Formula & Space group & Functional & Result & experimental value \\
\hline
corrugated-layer FeLiO2 & - & r2SCAN+U & density ρ 4.35 g/cm^3; decomposition energy (negative if stable) 22 meV per atom & FeLiO2 (cubic, Fm-3m): density = 4.368 g/cm³ (single crystal) \\
Rb3Li2I5 & Pnma & DFT-r2SCAN & density ρ 3.61 g/cm^3; decomposition energy (negative if stable) 42 meV per atom; energy of cohesion 2.72 eV per atom & - \\